Calculated properties

HfO₄Ti (Pc) was studied in GGA-PBEsol, where its unit-cell edge length a equals 4.927 Å, its b lattice parameter equals 4.943 Å, its c-axis lattice parameter equals 5.294 Å, its density equals 7.534 g/cm3, its avg. NN distance r_NN equals 1.910 Å and its lattice angle β of the conventional cell equals 96.83 degrees. As measured, HfO4Ti (Pbcn) has a density of 7.21 g/cm³.
Within GGA-PBE, C₂ScZn₃ (P6/mmm) is found to have a ΔE_f of 0.69 eV/atom.
Within MACE-MPA-0 (machine-learned potential), CLaLuO (R3m) is found to have a ΔE_f of -1.71 eV/atom.
Within GGA-PBE, MgO₂Zn (P3m1) (+1.5% [11̄00]/[112̄0] shear strain) (remark: without LO-TO splitting) is found to have a top zone-centre optical mode of 512 cm^-1.